Crystal  Symmetry  System  Method  Remark  Result
Si vacancy near the Si4O5N2/Si(001) interface  -  1.8 Å into the Si from interface 2, at a site bonded to 4 Si  TASK  one site in one model; one charge is only metastable; includes a wider rearrangement of the stack; not converged with the cell's size; the same calculation in HSE06 missed its lab check  ε(+2/+1) − E_VBM, Si -0.85 eV; ε(+1/0) − E_VBM, Si -0.15 eV; ε(-1/-2) − E_VBM, Si 1.15 eV
reaction CH3C(CH2)CHC(CH2)(CH3)O* → dmpd* + O* on Ru(10-15)  -  dmpd: 2,4-dimethylpentadienyl  rev-vdW-DF2  this method missed its lab check  forward barrier E_a,fwd, referenced to the adsorbed reactant 0.61 eV
wurtzite Al0.67Sc0.33N with Mg on 4.17% of the cation sites and O on 4.17% of the anion sites  -  stress-free, one quasi-random Al30Sc16Mg2N46O2 cell  DFT (PBEsol)  not checked against measurements  a 3.288 Å; c 4.931 Å
clean Si0.75Ge0.25(001)-2×1  -  gain peak (mostly the Si-H stretch of SiH bonded to Ge and two Si) in the infrared difference spectrum (after less before, reacting groups only, field normal to the surface, 20 cm-1 line width) of the step SiH4(g) → SiH3* + H* (at the two atoms of one dimer (bare Si and bare Si)), 2.4 nm² cell  r2SCAN+rVV10  the product may have lower forms  ν̃_harm 2156 1/cm
orthorhombic HfO2(100)/amorphous SiO2 stack  -  model's 42 O atoms bonded to four Hf in the orthorhombic HfO2 in a stack  PBEsol on HSE06 geometries  atoms' shifts narrowly missed their lab check; one small model of the interface  mean initial-state O 1s binding-energy shift (relative to the mean line inside the orthorhombic HfO2) 0.17 eV; lowest initial-state O 1s binding-energy shift (relative to the mean line inside the orthorhombic HfO2) -0.30 eV; highest initial-state O 1s binding-energy shift (relative to the mean line inside the orthorhombic HfO2) 0.51 eV
amorphous Ga-Zn-O with Ga:Zn = 2:1  -  O atom (bonded to 3 Ga; 3.14 Å from the defect) at interstitial H (charge -1; as H on metal; nearest metals Ga at 1.6 Å, Zn at 1.8 Å, Ga at 2.9 Å, Ga at 3.2 Å and Zn at 3.2 Å)  HSE06 on r2SCAN geometries  such values missed their lab check; a learned potential made the glass; usually not the lowest form at this charge; includes a lasting rearrangement of the glass  ¹⁷O quadrupolar coupling constant C_Q 5.28 MHz
bare TiN(100)  -  reaction TiCl4 → TiCl3* + Cl*, 1.16 nm² cell  r2SCAN+rVV10  this method missed its lab check on barriers; a structure isn't fully relaxed; the path was followed in a higher electronic state  reaction barrier from the adsorbed state 1.26 eV; transition-state energy referenced to the reactants at infinite separation -3.12 eV
unsupported 6-cation-layer slab model of the rutile (P42/mnm) GeO2 (101) surface  -  2×1 cell, with 2 HCl taken up on each face per 46 Å² cell  one-shot HSE06 on r2SCAN+rVV10 orbitals and geometries  not checked against measurements; sensitive to the arrangement of H; the k-mesh can miss a band edge  E_ea relative to the bulk conduction-band edge (mean of both sides) 5.25 eV
AlN(0001) with NH2 and NH3 coadsorbed in a 3:1 ratio and occupying all top-layer Al sites  -  band of the antisymmetric N-H stretch of weakly hydrogen-bonded NH2 bonded to Al (6 modes per cell), 1.0 nm² cell  DFT (PBEsol)  the slab has an unscreened polarization field  average interatomic distance in the bonds that stretch 1.024 Å
OH-terminated wz-CoO(0001), 5.7 bridge-bonded OH per nm², a model for cobalt's native oxide  -  reaction O-H* + Hf(NMe2)4 → O-Hf(NMe2)3* + HNMe2 (Hf(NMe2)4 = tetrakis(dimethylamido)hafnium) at a full inhibitor layer of acetic acid (bound by AcOH + OH* → C2H3O2* + H2O; 5.7 per nm²), less one molecule per cell,, 1.40 nm² cell  HSE06-D3(BJ)//r2SCAN+rVV10  not checked against measurements  transition-state energy referenced to the reactants at infinite separation 0.84 eV; reaction barrier from the adsorbed state 1.68 eV; reaction energy from the separated reactants to the adsorbed products 0.05 eV; reaction energy from the separated reactants to the separated products -0.40 eV
4H-SiC  P63mc  interstitial N, 4H polytype, charge 0, Cs symmetry, local vibrational mode: the 2nd highest of 4, mostly of atoms other than the defect's N  HSE06 at r2SCAN's lattice  -  ν_harm 1057 1/cm
oxygen vacancy (V_O) in amorphous gallium zinc oxide with Ga:Zn = 5:1  -  mean over O sites bonded to 3 Ga  r2SCAN meta-GGA  a learned potential made the glass; not checked against measurements  energy relative to the mean O site, charge state +2 0.02 eV
pristine α-Al2O3(0001)  -  Cl atom (bonded to Al of the surface) of reacted SiCl4 (split into Cl3Si (on Al and O) and Cl (on Al)), coverage 0.73 per nm²  r2SCAN ΔSCF on r2SCAN+rVV10 geometries  its lab check passed, but had no case like this; other products may be lower  Cl 2p3/2 XPS binding energy referred to the vacuum level of the surface before adsorption and calibrated to a single measured peak 202.86 eV
amorphous Si42C10O64 cell representing H-free SiOC with 9 at.% C  -  reaction Si-O + H2O → Si-OH + H-O of one molecule with one Si-O bond, at one 1.68 Å bond picked for a low transition state and for a low product, with the attacked Si bonded to 3 O and 1 C, and the leaving O to 2 Si at an angle of 125° to the bond, in the product  r2SCAN+rVV10  the glass is a bond-switching model  leaving-group distance d(Si–O_lg) at the attacked Si 3.55 Å; interatomic distance from the attacked Si center to the O of the reacting molecule 1.63 Å; d(O_molecule–H_transferred) 1.68 Å; d(O_leaving–H_transferred) 0.98 Å
elementary step CH3CC* → CH2CC* + H* at the Al/Ni-terminated (110) surface of NiAl  -  -  optB88-vdW//rev-vdW-DF2  the same calculation in rev-vdW-DF2 missed its lab check  forward barrier E_a,fwd, referenced to the adsorbed reactant 1.39 eV
amorphous In-Zn-O with In:Zn = 1:5  -  O atom (bonded to 1 In and 3 Zn; 2.60 Å from the defect) at interstitial H (charge -1; as a hydroxyl; nearest metals Zn at 2.3 Å, Zn at 2.3 Å, In at 2.5 Å, Zn at 2.6 Å and Zn at 2.6 Å)  HSE06 on r2SCAN geometries  such values missed their lab check; a learned potential made the glass; it may ionize in a larger cell; metals trap two of the electrons, and in HSE06 such forms are almost never as stable as charge +1; includes a lasting rearrangement of the glass; the sign means little, as η is near 1  ¹⁷O quadrupolar coupling constant C_Q -2.80 MHz